Calculated properties

HSE06 hybrid DFT gives a pair made of Pt at a substitutional site and Sn at a substitutional site (Pt_{Si}–Sn_{Si}) in diamond cubic Si (space group Fd-3m) (q = -1, S = 1/2, approximately C1 symmetry) (remark: sensitive to the k-mesh) a net spin magnetization summed over all Pt sites of 0.23 electrons, a net spin magnetization summed over all Si sites of 0.76 electrons and a net spin magnetization summed over all Sn sites of 0.01 electrons.